Simulation summary

gas-phase dissociative electron attachment e⁻ + OsMe → Os⁻ + CH3 / ωB97M-V//ωB97X-D3(BJ) (remark: not checked against measurements) / thermochemical threshold energy at 0 K 1.68 eV
reaction Si2* → 2 Si* on Si-terminated NbSi2(10-12) / r²SCAN+rVV10//rev-vdW-DF2 (remark: not checked against measurements) / reaction energy (each species adsorbed separately) 0.52 eV
an O vacancy with added H near the interface of amorphous Al2O3 on bixbyite In2O3(001), 0.1 Å into the amorphous Al2O3 from interface 1 / HISS (remark: one site in one model; the passivant doesn't stay bonded at the defect; the same calculation in HSE06 missed its lab check) / transition level above valence band of bixbyite In2O3 (+3/+1) 3.01 eV
layered hexagonal Al₀.₇₅Sc₀.₂₅N (layers constrained to be planar) co-doped with 8.33% Hf on the cation sublattice and 8.33% C on the anion sublattice, fully relaxed Al₃₂Sc₁₂Hf₄C₄N₄₄ supercell, one special quasi-random structure / HSE06 on r²SCAN+rVV10 geometries (remark: this method missed its lab check) / theoretical band gap (counting any defect levels) 2.26 eV